Calculated properties

Co2AuZn (C2/m); LDA; mean Au–neighbor distance (12 nearest neighbors) 2.622 Å